When the Va_N (q = 0) defect (site 3 of 8) in GaAl7N8 (#6) (32-atom simulation cell) is calculated with r²SCAN, the calculated largest spacing between adjacent energy levels near the Fermi level is 2.901 eV and the calculated HOMO-LUMO gap is 0.000 eV. When the (010) surface plane of ZrTiSi4 (#59) (5.4 Å thick film) is calculated with r²SCAN (remark: doubtful), the D(E) averaged from about 0.2 eV below to about 0.2 eV above E_F is 0.446 states/eV per atom. When the (001) surface plane of orthorhombic PtSi (#62) (9.0 Å thick film) is calculated with GGA-PBE, the surface formation energy is 1.4 J m-2. We ran GGA-PBE on the (100) surface of TiNiSi2 (Pmmn) (5.8 Å film) and found that its workfunction is 4.7 eV. We ran r²SCAN on the (11-20) surface of Ga2Al3As4Sb (R3m) (6.1 Å film) (remark: doubtful: it includes the strain energy of another functional's geometry) and found that its surface formation energy is 0.8 J m-2. When a neutral Rh interstitial in Rh2Bi (Fm-3m) (24-atom cell, Rh-rich) is calculated with r²SCAN, the formation energy E_f is 0.1 eV. We ran GGA-PBE on CrFeTe2 (#156) and found that its D(E) averaged from about 0.4 eV below to about 0.4 eV above E_F is 0.792 states/eV per atom, its spin polarization near E_F is 10.35 % and its maximum site-projected spin moment is 3.369 μB. We ran r²SCAN on the (11-20) surface plane of Al4P2AsSb (#160) (8.1 Å thick film) and found that its conduction band minimum below the vacuum level is 4.2 eV. We ran PET-OMat-S (machine-learned potential) on TiSiO4 (#65) and found that its volume per atom is 9 A^3/atom. We ran GGA-PBEsol on InGaAl2N4 (#8) and found that its calculated E_gap is 1.7 eV. When a neutral La-on-Zn antisite in La2Pd2ZnSn (Pc) (24-atom cell) is calculated with r²SCAN, the D(E) averaged from about 0.4 eV below to about 0.4 eV above E_F is 0.616 states/eV per atom. When zircon-type HfSiO4 is calculated with mBJ, the calculated largest spacing between adjacent energy levels near the Fermi level is 7.003 eV and the calculated HOMO-LUMO gap is 7.003 eV. Measurements on HfSiO4 (amorphous) find a band gap of 6.0 eV. We ran RPBE on the (010) surface plane of CoAuSe4 (#14) (6.0 Å thick film) and found that its workfunction is 4.9 eV. When Na9Sb2P (#71) is calculated with GGA-PBEsol, the calculated E_gap is 0.5 eV. We ran WC on YInAsBr3 (Pmmm) and found that its D(E) averaged from about 0.4 eV below to about 0.4 eV above E_F is 0.380 states/eV per atom and its excess enthalpy over a mechanical mixture of P4/mmm Y2AsBr3 and P4/mmm In2AsBr3 is -6.501 meV atom⁻¹. When the Va_N (q = 0) defect (next to 3 Si) in ZrSi5N8 (#82) (28-atom simulation cell) is calculated with HSE06@PBE, the calculated largest spacing between adjacent energy levels near the Fermi level is 1.405 eV, the calculated HOMO-LUMO gap is 1.093 eV, the net spin magnetization integrated over the cell is 1 μB and the maximum site-projected spin moment is 0.191 μB.